First-principles data

crystal	space group	functional	result
Hf$_{3}$Ti$_{5}$N$_{8}$	P2/m	DFT-PBEsol	ΔH$_{f}$ -1.94 eV/atom
InNO$_{4}$	P3$_{1}$21	HSE06@PBE	calculated band-gap energy 3.63 eV